First-principles data

rev-vdW-DF2 predicts that COOH adsorbed on the (211) face of iridium with an existing adlayer of 1.6 EtCp/nm² (1.82 nm² cell) (remark: this method missed its lab check on clean surfaces) has a formation energy (against H2O(g), CH4(g) and H2(g)) of 0.62 eV.